Computed values

According to HSE12s, tetragonal CdAg in I4_1/amd, tetragonal has a near-Fermi-level density of states (DOS, window half-width ≈ 0.2 eV) of 0.249 states/eV per atom.
At the optPBE-vdW level, CuGeTe in Pmn21 (on the lattice of PdGeTe) shows a near-Fermi-level density of states (DOS, window half-width ≈ 0.2 eV) of 0.527 states/eV per atom.